First-principles data

* glassy germanium-antimony-tellurium-sulfur (11 at.% Ge, 33 at.% Sb, 31 at.% Te and 25 at.% S): DFT-r2SCAN (remark: a learned potential made the glass) εs 33.3
* glassy Ge4Te29.3O66.7: DFT-r2SCAN (remark: a learned potential made the glass) εs 21.2
* amorphous Si50Al31La19 oxide: DFT-r2SCAN (remark: a learned potential made the glass) εs 8.77
* glassy Si25.7Zn11.5O62.8: DFT-r2SCAN (remark: a learned potential made the glass) εs 6.12
* glassy Ge14.6Ti10.6Ta4.6La3.3O66.9: DFT-r2SCAN (remark: a learned potential made the glass) εs 14.0
* glassy Hf17.3Zr9.5Al3.7Si3.4O66: DFT-r2SCAN (remark: a learned potential made the glass) εs 16.7
* glassy In21.2Ga7.2Zn6Sn5.6O59.9: DFT-r2SCAN (remark: a learned potential made the glass) εs 14.7
* glassy B28.7Zn14.1O57.2: DFT-r2SCAN (remark: a learned potential made the glass) εs 6.70